First-principles data

MgLi2SiSe4 (space group I-42m, No. 121)
functional: r²SCAN
Debye temperature ΘD from the average sound velocity: 261.1 K

MgLaCuGa2(100) surface (space group I-4m2, No. 119), 4.3 Å film
functional: GGA-PBEsol
work function: 3.39 eV

Ta3MoGa2C2 (space group P3m1, No. 156)
functional: optB88-vdW
density of states N(E) averaged over approximately EF ± 0.4 eV: 0.426 states/eV per atom

MgHg2Hf3Ti3Ag3 (space group Cmm2, No. 35)
functional: HSE
calculated VBM–CBM gap: 0.00 eV

In8Se, (100) film, about 11 Å thick, with Fe for the outermost In
functional: HSE
remark: doubtful
work function: 4.24 eV

TiCu2Al(10-10) surface (space group P63/mmc, No. 194), 10.6 Å film
functional: HSE
calculated VBM–CBM gap: 0.00 eV

Hf3TiCr2Si4 (space group Amm2)
functional: SevenNet-0 (machine-learned potential)
atomic volume: 15.7 A^3/atom

NbRu2Fe(110) surface (space group P4/mmm, No. 123), 11.0 Å film
functional: LDA (VWN)
remark: doubtful: it includes the strain energy of another functional's geometry
surface formation energy: 2.62 J m⁻²

ZrNbCo4 (space group F-43m, No. 216), point defect v(Co)^×, 24-atom cell
functional: GGA-PBEsol
density of states N(E) averaged over approximately EF ± 0.4 eV: 1.356 states/eV per atom
M_tot per cell: 0.000 μ_B
maximum site-projected spin moment: 0.000 μ_B

Ta2GaC MAX phase (space group P63/mmc), Zn substituting for Ga, 1 in 8
functional: r²SCAN
a: 3.104 Å
unit-cell edge length c: 13.59 Å
mean dopant–neighbour distance over the 12 closest atoms: 2.959 Å
lattice volume change on a per-atom basis: 0.035 %

titanium monosilicide (TiSi) (space group C2/c, No. 15)
functional: PBEsol+DMFT
largest lasting magnetic moment of any d shell in the paramagnetic regime: 0.082 μ_B
largest instantaneous d-shell magnetic moment: 1.642 μ_B
mass enhancement m*/m: 1.145

Y4Ir3Au (space group P4/mmm, No. 123), point defect Ta(Y) (13-fold site), 6.25% Ta
functional: r²SCAN
a: 3.421 Å
unit-cell edge length c: 14.04 Å
mean dopant–neighbour distance over the 13 closest atoms: 3.035 Å
lattice volume change on a per-atom basis: -0.847 %

ScTi2Ru3(101) surface (space group P4/mmm, No. 123), 11.7 Å film
functional: GGA-PBEsol
calculated VBM–CBM gap: 0.00 eV

benitoite-type BaSi4O9, point defect Cd(Si) (6-fold site), 1 in 8
functional: r²SCAN
M_tot per cell: 2 μ_B
maximum site-projected spin moment: 0.223 μ_B

Zr2V3Al (space group R-3m, No. 166), point defect Va(Al)^×, 24-atom cell, from the pure elements
functional: LAK
remark: doubtful: it includes the strain energy of another functional's geometry
ΔEf: 3.84 eV

Ta3NbCo8 (space group P-4m2, No. 115), point defect v(Ta)^× (next to 12 Co, 2 Nb and 2 Ta), 24-atom cell, from the pure elements
functional: r²SCAN
ΔEf: 2.56 eV